Calculated properties

* Pd₂AuCuSn₄ (space group P3̄m1): PBEsol V/N 20.0 Å³ per atom